Calculated properties

formula & case & functional & remark & log k (base 10, s⁻¹) referenced to the adsorbed state, T = 800 °C & log k (base 10, s⁻¹) referenced to the adsorbed state, T = 1000 °C \\
\hline
clean germanium-terminated silicon (001) surface, 2×1 & reaction SiHCl3(g) → SiHCl2* + Cl* (dissociative adsorption; the two halves go to the two atoms of one dimer) at whichever two nearby dimer atoms give the lowest path (bare Ge and bare Ge), 2.36 nm² supercell & transition-state theory on r2SCAN+rVV10 & this method missed its lab check on barriers & 10.0 & 10.3 \\